Computed values

At the r2SCAN level, VRh3 (Pm-3m) (remark: without LO-TO splitting) shows a maximum zone-center phonon frequency (no LO-TO splitting) of 232 cm⁻¹.